{"compound": "Ce3ZrO8", "space_group": "Pm-3m, no. 221", "method": "RPBE", "remark": "doubtful: it includes the strain energy of another functional's geometry", "ΔH_mix relative to CeO2 (Fm-3m) and ZrO2 (Fm-3m) [meV atom⁻¹]": 30.71}